Formula, Symmetry, Case, Method, Remark, Result
Zn3PdCu4, Im-3m, -, PET-OMat-S (machine-learned potential), -, average volume per atom 13 Å3/atom
W5Cu, Cmmm, -, DFT (PBEsol), -, average volume per atom 15 Å3/atom
Zr3PtCu2Zn3, P-62m, -, TM, -, DOS within ~0.2 eV of EF 0.915 states/eV per atom
Ni4PdPt3, I4/mmm, -, PBEsol+SOC, -, net spin moment 0.5 μ_B/atom
HfTiTe4, P2/m, -, r2SCAN+D3(BJ), without LO-TO splitting, highest optical phonon frequency at Γ 243 cm-1
Ga2BAs3, Imm2, keeping the Ga2BP3 lattice, HISS, -, calculated energy band gap 1.4 eV
LaRuCuB2, I-4m2, -, DFT (r2SCAN), -, ρ0 × λ (∥ c) 10.55 10⁻¹⁶ Ω m²
Cs3RbLi2P2, Pm, uniaxial strain ε = +1.5% along [100], DFT (PBEsol), doubtful, static relative permittivity 15
YP5, P21/m, -1.6% uniaxial strain along [010], hybrid DFT (HSE06), -, "calculated minimum direct band gap 1.365 eV; E(ε) − E(0) 2.697 meV atom⁻¹; σ (uniaxial, tension positive) -2.664 GPa"
Ca2ZnO2Br2, C2/m, -, DFT (r2SCAN), -, density ρ 4.103 g/cm3; mean nearest-neighbour distance 2.284 Å; unit-cell parameter a 11.24 Å; b-axis lattice constant 3.815 Å; lattice parameter c 7.565 Å; angle β between the conventional lattice vectors a and c 122.7 °
Nb3ZrS5Te3, P3m1, -, PBEsol+DMFT, -, highest long-lived on-site d-electron moment in the paramagnetic (PM) phase 0.269 μB; largest unscreened (instantaneous) d-shell local moment 1.741 μB; mass enhancement m*/m 1.138
Rb3GaP2O8, C2/m, -, DFT (r2SCAN), -, density ρ 4.316 g/cm3; mean nearest-neighbour distance 1.859 Å; unit-cell parameter a 9.248 Å; b-axis lattice constant 5.297 Å; lattice parameter c 8.107 Å; angle β between the conventional lattice vectors a and c 90.18 °
rock-salt hafnium carbide, -, +3% (111) biaxial strain, HISS+SOC, without LO-TO splitting, highest optical phonon frequency at Γ 378 cm-1
Y4AgGa, P4/mmm, -, MACE-MPA-0 (machine-learned potential), -, Hill-averaged shear modulus GH 23.72 GPa; Hill Young's modulus EH 61.41 GPa; C11 78.37 GPa; C12 26.24 GPa; C13 41.91 GPa; C33 72.13 GPa
TiV2Mo, Fm-3m, -, DFT (PBEsol), -, DOS within ~0.2 eV of EF 1.714 states/eV per atom; average Fermi velocity 3.677 10⁵ m/s
Mn2OsSn, F-43m, -, DFT (PBEsol), doubtful, net spin moment 0.5 μ_B/atom
Au3Ag2, C2/m, at 2 GPa, DFT (r2SCAN), -, unit-cell parameter a 9.583 Å; b-axis lattice constant 2.897 Å; lattice parameter c 7.093 Å; density ρ 15.61 g/cm3; mean nearest-neighbour distance 2.883 Å; smallest first-neighbour distance of silver 2.882 Å
cesium hexafluoroarsenate, R-3m, -, DFT (PBEsol), -, wavenumber of the lowest-lying optical phonon at the Brillouin zone centre (negative if imaginary) 33.50 cm-1
Ba2HfS4, I4/mmm, -, DFT (r2SCAN), -, calculated energy band gap 1.2 eV
Zn5S4Te, I-4m2, -, DFT (r2SCAN), -, static relative permittivity 9
AgCuAl2Se4, I-42m, -, HISS+SOC, -, calculated energy band gap 2.2 eV
Sr2AlAsO6, Fm-3m, -, DFT (PBEsol), -, "wavenumber of the lowest-lying optical phonon at the Brillouin zone centre (negative if imaginary) 91.82 cm-1; ⟨ε∞⟩ 4.175; n_avg (long-wavelength limit, mean over directions) 2.043; optical anisotropy Δn (ne − no) 0.000"
CsRhSe2, R-3m, -, DFT (PBEsol), -, wavenumber of the lowest-lying optical phonon at the Brillouin zone centre (negative if imaginary) 62.64 cm-1
Cd3PBrI2, Pm, uniaxial strain ε = -0.75% along [010], hybrid DFT (HSE06), -, calculated energy band gap 2.1 eV
InGaS2, R3m, uniaxial strain ε = +1% along [0001], HSE12, -, calculated minimum direct band gap 2.386 eV
BaSrAuO2I, C2/m, -, DFT (PBEsol), -, "⟨ε∞⟩ 4.262; n_avg (long-wavelength limit, mean over directions) 2.064"
W2NbSi6, Fmmm, -, DFT (r2SCAN), -, heat of formation -0.4 eV/atom
MnPd2PtO6, Cmmm, -, DFT (r2SCAN), -, net spin moment 0.5 μ_B/atom
Sr2Li2CoO2S2, I4/mmm, uniaxial strain ε = +0.75% along [001], DFT (PBEsol), -, unit-cell parameter a 3.807 Å; lattice parameter c 19.21 Å; density ρ 4.105 g/cm3; mean nearest-neighbour distance 2.280 Å; smallest first-neighbour distance of oxygen 1.904 Å; longest center-to-vertex distance in the O coordination polyhedron 1.904 Å
Cr2InGaO6, Pm, -, DFT (r2SCAN), -, Debye characteristic temperature from elastic data 495.4 K
Zr2MoPd, P4/mmm, -, rev-vdW-DF2, -, average volume per atom 18 Å3/atom
Sc2SeS, P63/mmc, -, DFT (PBEsol), without LO-TO splitting, highest optical phonon frequency at Γ 370 cm-1